First-principles data

gas-phase ion-pair formation e⁻ + HNMe2 → NHMe⁺ (rearranged) + CH3⁻ + e⁻, parent molecule: dimethylamine by CCSD(T)//ωB97X-D3(BJ) (remark: not checked against measurements) → thermochemical onset at 0 K 9.31 eV
wurtzite BeO (space group #186), Ga-for-Be substitution, [defect] = 1×10²⁰ cm⁻³, q = +1, ignoring scattering from mobile carriers by PBEsol (partly with r2SCAN force constants) + T-matrix and Boltzmann transport (remark: the same calculation in r2SCAN missed its lab check on dopants that give free carriers; the defect's scattering is probably a little low) → ⟨τph-def⁻¹⟩ at 3 THz 6.3 ns⁻¹, ⟨τph-def⁻¹⟩ at 4 THz 56 ns⁻¹, ⟨τph-def⁻¹⟩ at 6 THz 260 ns⁻¹, ⟨τph-def⁻¹⟩ at 8 THz 78 ns⁻¹, ⟨τph-def⁻¹⟩ at 12 THz 71 ns⁻¹, ⟨τph-def⁻¹⟩ at 16 THz 74 ns⁻¹
bare W(110) slab, reaction MoCl5 → MoCl4* + Cl* at a full inhibitor layer of methanesulfonic acid (bound by MeSO3H → CH3SO3* + ½ H2; 6.1 per nm²), at a gas pressure of 10 Pa, in a 1.48 nm² simulation cell by transition-state theory on rev-vdW-DF2//r2SCAN+rVV10 (remark: not checked against measurements; each molecule is taken to wait as the bound ion; from a constrained structure, not a true saddle; the adsorbed precursor is ionized, so this holds only at about one per cell; with estimated vibrations) → base-10 logarithm of the unimolecular rate constant from the adsorbed state in s⁻¹ at 400 °C -23.1
strontium copper silicide SrCu2Si2 (space group #139) by HSE06 (remark: not checked against measurements) → ρλ along the a axis at constant λ 13.9 ×10⁻¹⁶ Ω m², ρλ along the c axis at constant λ 10.3 ×10⁻¹⁶ Ω m², orientation-averaged ρ₀λ figure of merit in the constant-mean-free-path approximation 12.5 ×10⁻¹⁶ Ω m²
amorphous In-Ga-Zn oxide (In:Ga:Zn = 1:2:1), O atom (bonded to 2 In and 1 Ga; 3.58 Å from the defect) at an O vacancy holding one H (charge -1; as H on metal; the missing O was bonded to 1 In and 2 Ga; nearest metals In at 1.6 Å, Ga at 1.7 Å, Ga at 2.0 Å, Zn at 3.4 Å and In at 3.8 Å) by r²SCAN (remark: not checked against measurements; a learned potential made the glass; metals trap two of the electrons, and in HSE06 such forms are almost never as stable as charge +1; without the cell's charged background, about 0.2 eV higher per unit of positive charge; with the core hole its sign may differ) → O 1s BE shift (initial state only) vs. mean O BE of the defect-free film -0.47 eV, change in the atom's initial-state O 1s binding energy on introducing the defect -0.18 eV
surface reaction CoI* ⟶ Co* + I* on the Co/Si-terminated CoSi(100) slab by rev-vdW-DF2 (remark: this method puts whole depositions too far uphill) → reaction energy with each species adsorbed separately 0.77 eV
V_O in a TaN(001)-electrode stack of amorphous Al2O3, interface 1, a-Al2O3 side, 3.9 Å from the electrode's surface plane, site bonded to 4 Al, 8.0×10¹³ /cm² by LAK (remark: one site in one model; includes another atom's leaving its site; includes a wider rearrangement of the stack; only its sign was checked against measurements) → shift of the metal/oxide barrier for electrons (positive toward higher effective work function) -0.01 eV
Mn + Re system (two neutral atoms in free space), state: lowest found, energy reference: free atoms by scalar-relativistic MP2 (remark: not checked against measurements; lacks spin-orbit coupling, which matters here; far from CCSD(T), as second order isn't enough) → V(r = 1.2 Å) 39.99 eV, V(r = 1.3 Å) 20.81 eV, V(r = 1.4 Å) 7.569 eV, V(r = 1.5 Å) 0.474 eV, V(r = 1.8 Å) 4.334 eV
Ag + Sn system (two neutral atoms in free space), state: lowest found, energy reference: free atoms by scalar-relativistic PBE0 (remark: not checked against measurements) → V(r = 2.4 Å) -1.428 eV
N adsorbed on clean Al(110), coverage 2.2 nm⁻², 0.90 nm² surface cell by r2SCAN+rVV10 (remark: a rebuilt layer, which a real surface needn't reach) → ⟨q_Bader⟩ before modification, surface Al sites taking up 1 added N 0.03 e, mean atoms-in-molecules (AIM) Bader charge after the modification for surface Al having 1 added N in its coordination shell 0.66 e, average backbond length to Al before the modification for surface Al bound to 1 of the added N (intact backbonds only) 2.816 Å, avg. Al-Al back bond length, modified surface, intact bonds, surface Al with 1 added N 2.860 Å
amorphous InGaZnO4, O atom (bonded to 2 In and 1 Ga; 2.80 Å from the defect) at interstitial H (charge -1; as H on metal; nearest metals Ga at 1.8 Å, In at 2.0 Å, Ga at 2.9 Å, In at 2.9 Å and In at 3.0 Å) by r²SCAN (remark: such values missed their lab check; a learned potential made the glass; usually not the lowest form at this charge) → electric quadrupole coupling constant C_Q of the O-17 nucleus 5.13 MHz, ηQ 0.32
amorphous InGaZnO_x (In/Ga/Zn molar ratio 2/1/1), O atom (bonded to 2 In, 1 Ga and 1 Zn; to 1 In, 1 Ga and 1 Zn without the defect; 3.88 Å from the defect) at interstitial H (charge -1; as H on metal; nearest metals In at 1.8 Å, Ga at 2.4 Å, In at 2.6 Å, In at 3.2 Å and Zn at 3.4 Å) by r²SCAN (remark: such values missed their lab check; a learned potential made the glass; usually not the lowest form at this charge; includes a lasting rearrangement of the glass) → electric quadrupole coupling constant C_Q of the O-17 nucleus 1.75 MHz, ηQ 0.71
pristine RuAl (110) facet, surface Al atom (bonded to 6 Ru and 4 Al, and to C of the adsorbate; level with the adsorbate-free surface's top heavy atom) beside intact adsorbed CH2, at a coverage of 1.00/nm² by r2SCAN ΔSCF on r2SCAN+rVV10 geometries (remark: its lab check passed, but had no case like this; its calibration, in a metal, may not carry over) → Al 2p3/2 core-level binding energy (CLBE, Fermi-level reference, aligned to one measured peak) 72.23 eV
cubic diamond (C), substitutional Zn dopant, defect density 1e20 cm-3, +1 charge state, 3 unpaired spins, electron-phonon scattering not included by PBEsol (partly with r2SCAN force constants) + T-matrix and Boltzmann transport (remark: the same calculation in r2SCAN missed its lab check on dopants that give free carriers; leaves out scattering by the defect's spin or reorientation; from a small supercell, whose images affect the defect strongly) → lattice thermal conductivity at room temperature with defect scattering from the mass difference only 636 W/m·K, lattice thermal conductivity at room temperature with defect scattering from force-constant changes only 870 W/m·K
the gas-phase reaction BiH2(OtBu) → BiH + tBuOH by CCSD(T)//PBE0-D3(BJ) (remark: not checked against measurements; the products need a change of spin) → ΔH‡ (298 K), one step 142.4 kJ mol⁻¹
beryllium-doped Hf0.5Zr0.5O2 in the polar Pca2_1 phase, Be on 3.12% of cation sites with compensating V_O on 1.56% of O sites, stress-free, single Zr16Hf15BeO63 special quasirandom structure, lowest-barrier path found without constraints for polarization reversal in 32 formula units by r2SCAN+rVV10 (remark: not checked against measurements) → barrier height for polarization switching 29.6 meV per formula unit
ZnSe (space group F-43m), perfect screw dislocation, Burgers vector 1/2⟨110⟩, line along ⟨110⟩, core structure: shuffle set, in the middle of a six-membered ring, dipole array with cores 20 Å apart by r²SCAN (remark: not checked against measurements) → θ_min (dislocation core) 90 °, θ_max at the core 132 °, lower bound of the signed atomic volume change (Voronoi, vs. bulk) at the core -2.4 %, maximum Voronoi volumetric strain of an atom in the core, relative to bulk 1.2 %
surface reaction MoOCl3* + Al* ⟶ MoOCl2* + AlCl* on the Mo(110) slab by RPBE//rev-vdW-DF2 (remark: the saddle is mainly another motion than the bond's breaking; further bonds break past the saddle) → activation energy relative to the separately adsorbed reactants 0.48 eV
gas-phase dissociative electron attachment e⁻ + SiF3(OtBu) → SiF3⁻ + OtBu by PBE0-D3(BJ)//ωB97X-D3(BJ) (remark: not checked against measurements) → thermochemical onset at 0 K 2.94 eV
[In(H2O)6]³⁺(aq) + C4H4O4²⁻(aq) ⇌ [In(C4H5O4)(OH)(H2O)4]⁺(aq) + H2O, ligand, in any protonation state: succinate by PBE0-D3(BJ)/SMD//B3LYP-D4 with no outer waters (remark: the same calculation in ωB97M-V/SMD missed its lab check; the method's mean absolute error on like measurements is 8.8 log units) → log10 of the stability constant at 25 °C 20.4
gas-phase dissociative ionization e⁻ + InMe(OH2) → InMe + H2O⁺ + 2 e⁻ by CCSD(T)//ωB97X-D3(BJ) (remark: not checked against measurements) → thermochemical onset at 0 K 12.76 eV
Rh(111) (clean surface), C atom (in C4H4S; bonded to H, C and S, and to Rh of the surface) of reacted thiophene (rearranged), at a coverage of 1.01/nm² by r2SCAN on r2SCAN+rVV10 geometries (remark: other products may be lower) → C Bader charge (ground state) -0.15 e, C Bader charge (core-hole state, incl. hole charge) -1.09 e, Bader electrons gained by the adsorbate upon core-hole creation (overestimates the charge transfer) 0.92
non-polar orthorhombic (Pbcn) HfO2 with Ti on 6.25% of the cation sites, clamped to the polar phase's (001) plane at -1% biaxial strain, in its own lowest orientation, one quasi-random Hf30Ti2O64 cell by HSE06 on r2SCAN+rVV10 geometries (remark: not checked against measurements) → energy relative to the polar orthorhombic Pca2_1 film -38.3 meV per formula unit
gas-phase dissociation [(ZnCl2)2]⁻ (rearranged) → ZnCl2⁻ + ZnCl2 by ωB97M-V//ωB97X-D3(BJ) (remark: not checked against measurements) → E_diss at 0 K 1.70 eV
hydroxylated α-Al2O3(0001), with 15.3 bridging OH per nm², surface O atom (bonded to 2 Al, and to Zr of the adsorbate; accepting an H bond from O; level with the adsorbate-free surface's top heavy atom) beside the adsorbed product of the step O-H* + ZrCl4 → O-ZrCl3* + HCl, coverage 0.73 per nm² by HSE06 ΔSCF on r2SCAN+rVV10 geometries (remark: its lab check passed, but had no case like this; the product may have lower forms) → O 1s binding energy (referenced to the vacuum level of the adsorbate-free surface, calibrated to one measured line) 534.07 eV, O 1s core-level shift with respect to the substrate line -0.08 eV
amorphous In-Ga-Zn oxide (In:Ga:Zn = 2:1:3), O atom (bonded to 1 In, 1 Ga and 2 Zn; 2.77 Å from the defect) at an O vacancy holding one H (charge +1; as H on metal; the missing O was bonded to 1 In, 2 Ga and 1 Zn; nearest metals Ga at 1.8 Å, Zn at 2.0 Å, Ga at 2.3 Å, In at 2.6 Å and In at 3.3 Å) by r²SCAN (remark: not checked against measurements; a learned potential made the glass; without the cell's charged background, about 0.2 eV higher per unit of positive charge; with the core hole its sign may differ) → O 1s BE shift (initial state only) vs. mean O BE of the defect-free film 0.20 eV, change in the atom's initial-state O 1s binding energy on introducing the defect -0.11 eV
aluminum-doped ZrO2 in the polar Pca2_1 phase, Al on 18.8% of cation sites with compensating V_O on 4.69% of O sites, zero stress, single Zr26Al6O61 SQS, single domain, axis 1 ∥ long axis, axis 3 ∥ P (fluorite reference) by PBEsol (remark: not checked against measurements; the polar phase is strongly distorted; functionals disagree widely) → e33 piezoelectric coefficient -1.29 C m⁻²
formation of the TaF3⁺/NH2⁻ ion pair in electron collisions with free TaF3(NH2) molecules by r2SCAN-D4//ωB97X-D3(BJ) (remark: not checked against measurements) → thermochemical onset at 0 K 11.28 eV
Si0.5Ge0.5(100)-(2×1), with one H on each dimer atom versus amorphous HfO2 with 6.7 OH per nm², initial uptake of tetrakis(dimethylamido)hafnium after the inhibitor butanethiol (100 Pa; a full layer wherever it stays), precursor at 10 Pa by transition-state theory on optB88-vdW//r2SCAN+rVV10 (no better than guessing on published processes) (remark: r2SCAN+rVV10 missed its lab check on sticking probabilities; first steps on ideal surfaces, not a film's selectivity; one patch of a glass that a learned potential made; the limits are for a further step that takes 1 s or no time; this approach missed its lab check on selectivity; uptake on H-terminated SiGe may be too low; uptake on HfO2 may be too low) → lower bound on log₁₀ of the uptake rate on H-passivated SiGe relative to that on HfO2 (T = 150 °C) -0.7, lower bound on log₁₀ of the uptake rate on H-passivated SiGe relative to that on HfO2 (T = 250 °C) -1.8, lower bound on log₁₀ of the uptake rate on H-passivated SiGe relative to that on HfO2 (T = 350 °C) -2.5, high end of the range of log10 uptake rate ratios for H-capped SiGe over HfO2 at 150 °C 2.6, high end of the range of log10 uptake rate ratios for H-capped SiGe over HfO2 at 250 °C 3.1, high end of the range of log10 uptake rate ratios for H-capped SiGe over HfO2 at 350 °C 3.4
Ni-Al compound NiAl (space group #221), V_Ni–C complex, C coordinated by 1 Ni and 4 Al by r²SCAN → d_min(C-Ni) 1.95 Å, d_min(C-Al) 2.00 Å, distance from C to the nearest ideal Ni lattice site (vacant) 1.13 Å
gaseous MnCp(CO)2(SMe2) by PBE0-D3(BJ) → molecular dipole moment 3.50 D, HOMO energy, E_HOMO -5.74 eV, calculated HOMO-LUMO energy gap 5.40 eV, zero-point correction 476.1 kJ mol⁻¹, S°(298 K) 494 J/(mol K), harmonic wavenumber of the most intense infrared absorption 2000 1/cm
polar tetragonal (P4mm) KNbO3(001) slab between the (001) faces of two short-circuited platinum electrodes, 17 cation planes thick, ending in NbO2, fcc Pt strained to fit the film, abrupt single-domain model by RPBE on r2SCAN+rVV10 geometries (remark: the same calculation in HSE06 missed its lab check; sensitive to the k-mesh; carriers spilled into the film in r2SCAN+rVV10, so barriers and fields reflect a pinned band edge, not the interface) → n-type Schottky barrier with polarisation pointing away from the interface -0.01 eV, Φn (P pointing toward the interface) -0.47 eV, depth of the valence-band maximum below the electrode Fermi level (P away from the interface) 1.65 eV, φBp at the interface where P points from the film into the electrode 2.11 eV